{"compound": "SnPbO2", "system": "free-standing 2D crystal", "method": "DFT-PBE", "unit cell dimension a [angstrom]": 4.154, "lattice parameter b [angstrom]": 7.397, "mean NN distance [angstrom]": 2.220, "vertical distance between the top and bottom atoms [angstrom]": 2.463, "shortest Pb–neighbor distance in the first coordination shell [angstrom]": 2.347, "longest Pb bond length in the first coordination shell [angstrom]": 2.370}
{"compound": "Ni3Mn", "space_group": "Pm-3m", "system": "on the lattice of Be3Mn", "method": "DFT-PBEsol", "mean NN distance [angstrom]": 2.281, "⟨dNN⟩ (Ni site, 12-fold coordination) [angstrom]": 2.281}
{"compound": "bixbyite manganese(III) oxide", "space_group": "Ia-3", "system": "+1.5% [001] uniaxial strain, lateral dimensions fixed", "method": "DFT-PBEsol", "mean NN distance [angstrom]": 1.925, "shortest Mn–neighbor distance in the first coordination shell [angstrom]": 1.917, "longest Mn bond length in the first coordination shell [angstrom]": 2.246}
{"compound": "NbSeTe", "system": "sheet, on the lattice of ReSeTe", "method": "DFT-PBEsol", "mean NN distance [angstrom]": 2.652, "vertical distance between the top and bottom atoms [angstrom]": 3.980, "⟨dNN⟩ (Nb site, 8-fold coordination) [angstrom]": 2.828}